Calculated properties

ordered Sn0.75Ge0.25O2 in Immm, neutral Ge-on-Sn antisite defect (site 2 of 2), 24-atom cell | PBE+D3(BJ) | calculated largest gap near EF: 0.569 eV | calculated ε(lowest unoccupied) − ε(highest occupied): 0.569 eV
ordered Sc0.6In0.4N in Immm | RPBE | calculated Eg^dir: 1.117 eV
MnCs2F6 in Fm-3m, neutral vacancy on the Mn sublattice, 36-atom cell | DFT-PBEsol | calculated largest gap near EF: 1.806 eV | calculated ε(lowest unoccupied) − ε(highest occupied): 0.327 eV
TiGeO4 in Cmmm, neutral vacancy on the Ti sublattice, 24-atom cell | DFT-PBEsol | mean outward displacement of first-shell atoms from the defect site: 0.114 Å | maximum displacement of a host atom from its unrelaxed position: 0.182 Å
Al2IrMg in Fm-3m, Ag-for-Mg substitution, 1 in 8 | DFT (LDA) | near-Fermi-level density of states (DOS, window half-width ≈ 0.4 eV): 0.260 states/eV per atom
ordered In0.25Ga0.5Al0.25Sb0.25As0.75 in Cm | DFT-PBE | formation enthalpy: -0.29 eV/atom
CrTiO4 in Cmmm | WC | near-Fermi-level density of states (DOS, window half-width ≈ 0.2 eV): 0.261 states/eV per atom | spin polarization near EF: 100 % | maximum spin magnetic moment on a single atom: 2.038 Bohr magnetons
TiTaVMoSi8 in Pmm2 | WC | near-Fermi-level density of states (DOS, window half-width ≈ 0.4 eV): 0.479 states/eV per atom